Calculated properties

Task: estimate the GGA-PBE result for orthorhombic LiBa2AlO4 (space group No. 36).
Answer: total magnetic moment per atom 0.00 μ_B/atom

Q: What does GGA-PBE give for cubic Rh2As (space group No. 225)?
A: The total magnetic moment per atom is 0.00 μ_B/atom.

Q: What does r²SCAN give for orthorhombic NiUS3 (space group No. 62)?
A: The total magnetic moment per atom is 0.40 μ_B/atom.

Q: What does r²SCAN give for LiRhSiO4 (space group Pnma)?
A: The total magnetic moment per atom is 0.00 μ_B/atom.

Task: estimate the r²SCAN result for tetragonal CoNiBe2 (space group No. 123).
Answer: total magnetic moment per atom 0.00 μ_B/atom

Task: estimate the r²SCAN+rVV10 result for monoclinic Mn2Fe6O11 (space group No. 12).
Answer: total magnetic moment per atom 0.00 μ_B/atom

Q: What does r²SCAN give for ScNiGa2 (space group Cmcm)?
A: The total magnetic moment per atom is 0.00 μ_B/atom.

Q: What does r²SCAN give for BaBe2P2 (space group P-3m1)?
A: The total magnetic moment per atom is 0.00 μ_B/atom.

Task: estimate the r²SCAN result for monoclinic LiNdS2 (space group No. 6) (remark: 4f moments left out).
Answer: total magnetic moment per atom 0.00 μ_B/atom

Q: What does GGA-PBE give for hexagonal LiNiN (space group No. 187)?
A: The total magnetic moment per atom is 0.00 μ_B/atom.

Task: estimate the r²SCAN+rVV10 result for monoclinic KNaMn2O4 (space group No. 12).
Answer: total magnetic moment per atom 0.00 μ_B/atom

Q: What does r²SCAN+rVV10 give for Tl2BrCl (space group Amm2)?
A: The total magnetic moment per atom is 0.00 μ_B/atom.

Task: estimate the r²SCAN+rVV10 result for Li2ScInBr6 (space group P-3).
Answer: total magnetic moment per atom 0.00 μ_B/atom

Task: estimate the r²SCAN+rVV10 result for trigonal MgH6F8 (space group No. 147).
Answer: total magnetic moment per atom 0.00 μ_B/atom

Task: estimate the r²SCAN+U+rVV10 result for cubic potassium nickel trichloride (space group No. 221).
Answer: total magnetic moment per atom 0.00 μ_B/atom

Q: What does HSE06 give for cubic Ba2VWO6 (space group No. 225)?
A: The total magnetic moment per atom is 0.00 μ_B/atom.

Task: estimate the r²SCAN result for Y3CoPd2Sn3 (space group P-62m).
Answer: total magnetic moment per atom 0.00 μ_B/atom

Q: What does r²SCAN+rVV10 give for trigonal Ra2BaCl6 (space group No. 164)?
A: The total magnetic moment per atom is 0.00 μ_B/atom.

Q: What does r²SCAN+rVV10 give for orthorhombic Rb2Mn3SnAs4 (space group No. 21) (remark: the magnetic order is undecided)?
A: The total magnetic moment per atom is 0.50 μ_B/atom.

Task: estimate the r²SCAN+U+rVV10 result for RbVBr3 (space group P63/mmc).
Answer: total magnetic moment per atom 0.00 μ_B/atom

Q: What does r²SCAN give for trigonal NaSc2Ti2O4 (space group No. 164)?
A: The total magnetic moment per atom is 0.00 μ_B/atom.

Task: estimate the HSEsol result for tetragonal Cd2SiTe4 (space group No. 82).
Answer: total magnetic moment per atom 0.00 μ_B/atom

Q: What does r²SCAN+rVV10 give for monoclinic SrCa2Cl6 (space group No. 15)?
A: The total magnetic moment per atom is 0.00 μ_B/atom.

Task: estimate the r²SCAN result for monoclinic Rb2LiInF6 (space group No. 15).
Answer: total magnetic moment per atom 0.00 μ_B/atom

Task: estimate the GGA-PBEsol result for hexagonal Ag3Sb (space group No. 194).
Answer: total magnetic moment per atom 0.00 μ_B/atom

Task: estimate the r²SCAN result for U3ON2 (space group C2/m).
Answer: total magnetic moment per atom 0.00 μ_B/atom

Q: What does r²SCAN+rVV10 give for triclinic TlMn2CrO6 (space group No. 2)?
A: The total magnetic moment per atom is 0.00 μ_B/atom.

Task: estimate the r²SCAN result for orthorhombic LaTcO3 (space group No. 62).
Answer: total magnetic moment per atom 0.00 μ_B/atom

Q: What does r²SCAN+U give for NiMnO3 (space group Cmmm)?
A: The total magnetic moment per atom is 0.40 μ_B/atom.
In experiments on NiMnO3 (R-3), the saturation moment per atom is 0.152 μB (0 K).

Task: estimate the GGA-PBEsol result for hexagonal Hf5Sn3N (space group No. 193).
Answer: total magnetic moment per atom 0.00 μ_B/atom

Q: What does r²SCAN give for hexagonal PdBeSi (space group No. 189)?
A: The total magnetic moment per atom is 0.00 μ_B/atom.

Task: estimate the GGA-PBE result for CsAlSbCl7 (space group P3m1).
Answer: total magnetic moment per atom 0.00 μ_B/atom